formula	symmetry	system	functional	remark	surface energy [J m⁻²]
Sn4AuPd6Cu(10-10) slab	P-3m1	3.9 Å thick	DFT-r2SCAN	-	1.03
Zn2SeTe	I-42d	(110) surface, 6.2 Å film	WC	doubtful: it includes the strain energy of another functional's geometry	0.45
Zr2Pt2GaBi	I-42d	(110) surface, 11.2 Å film	DFT-r2SCAN	-	1.69
AlTi2(10-10) slab	P-62m	4.3 Å thick	PET-OMat-S (machine-learned potential)	-	1.59
Al3Pt2(11-20) slab	P-3m1	8.4 Å thick	DFT-r2SCAN	-	1.57
antifluorite potassium polonide(111) slab	-	4.8 Å thick	PET-MAD-S 1.6 (machine-learned potential)	-	0.18
Ru6WTi5(001) slab	Immm	6.5 Å thick	DFT-r2SCAN	-	2.60
PtRu6Ta5(010) slab	Immm	10.2 Å thick	optB88-vdW	doubtful: it includes the strain energy of another functional's geometry	2.59
Ti3Ge(110) slab	Cmcm	10.0 Å thick	DFT (LDA)	-	2.37
Hg2MgSSe2(010) slab	Cmc21	10.9 Å thick	r²SCAN+SOC	doubtful: it includes the strain energy of another functional's geometry	0.29
Mg3Y3Cu2Ga	P-62m	(10-10) surface, 12.9 Å film	DFT-HSE06	doubtful: it includes the strain energy of another functional's geometry	1.24
Rb2SiF6 (rubidium hexafluorosilicate)	Fm-3m	(110) face, 5.9 Å thick	DFT-PBEsol	-	0.17
CoCaNaH6(110) slab	F-43m	9.8 Å thick	r²SCAN+rVV10	doubtful: it includes the strain energy of another functional's geometry	0.76
WRu3	I4/mmm	(100) surface, 7.6 Å film	DFT-HSE06	doubtful: it includes the strain energy of another functional's geometry	3.37
CoFe2(11-20) slab	P-6m2	4.9 Å thick	EAM (force field)	-	1.88
NbPt8	I4/mmm	(001) surface, 5.9 Å film	rMS-RPBEl	doubtful: it includes the strain energy of another functional's geometry	2.32
TlKI2(11-20) slab	R-3m	9.8 Å thick	DFT-PBEsol	-	0.16
Cu7Ag2(110) slab	Immm	8.4 Å thick	DFT-PBEsol	-	1.41
Fe3Ni4Ga	I4/mmm	(100) surface, 8.8 Å film	DFT-r2SCAN	doubtful: it includes the strain energy of another functional's geometry	2.23
Lu2S2Te(010) slab	Immm	5.2 Å thick	PET-OMat-S (machine-learned potential)	-	0.32
TiAl2SrO6(001) slab	C2/c	8.3 Å thick	DFT-HSE06	doubtful: it includes the strain energy of another functional's geometry	1.12
Ni5Mn(010) slab	Cmmm	10.5 Å thick	HSEsol	doubtful: it includes the strain energy of another functional's geometry	2.31
Bi2CuY(100) slab	P4/nmm	9.0 Å thick	BLYP	doubtful: it includes the strain energy of another functional's geometry	0.38
IrRh3	Pm-3m	(111) surface, 10.9 Å film	mBEEF	doubtful: it includes the strain energy of another functional's geometry	2.19
CuMgCa(110) slab	P21/c	8.3 Å thick	PET-MAD-S 1.6 (machine-learned potential)	-	0.91
RhAl6Ge2	P-62m	(10-10) surface, 11.6 Å film	DFT-r2SCAN	-	0.75
MgLaCuGa2	I-4m2	(100) surface, 6.4 Å film	r²SCAN+SOC	doubtful: it includes the strain energy of another functional's geometry	1.25
PtW4Ta5(110) slab	P4/mmm	9.1 Å thick	EAM (force field)	-	2.15
Mg5Cu4Zn	P4/mmm	(101) surface, 9.2 Å film	DFT-PBEsol	-	1.25
V5Ge	Cmmm	(100) surface, 4.1 Å film	r²SCAN+D3(BJ)-ATM+SOC	-	2.70
FeTaTi2(110) slab	P4/mmm	10.5 Å thick	PET-OMat-S (machine-learned potential)	-	1.97
CuPd3(0001) slab	P63/mmc	8.9 Å thick	DFT-HSE06	doubtful: it includes the strain energy of another functional's geometry	1.24